DFT results

We ran rev-vdW-DF2 on Zr$_2$Hf$_3$S$_6$Se$_4$ (Cm) and found that its V/N is 23.4 Å3/atom. We ran r2SCAN on BiAuPd$_4$Mg$_2$ (R-3m) and found that its V/N is 17.1 Å3/atom. When BaPdAg2 (R-3m) is calculated with PET-OMat-S (machine-learned potential), the V/N is 27.0 Å3/atom. When Cs2UBr6 (Fm-3m) is calculated with PET-OMat-S (machine-learned potential), the V/N is 41.8 Å3/atom.